First-principles data

formula; space group; system; method; remark; surface energy [J/m2]
Co7Ge2; P21/m; (100) surface; DFT (r2SCAN); -; 1.60
Pd7Te3; C2/m; (310) face; DFT (r2SCAN); perhaps lowered by a distortion; 0.49
ordered Cs2Ba0.5Ca0.5H4; P4/nmm; (001) face; DFT (r2SCAN); -; 0.11
Ag3Hg2Zn2; I4/mmm; (001) face; DFT (r2SCAN); -; 0.49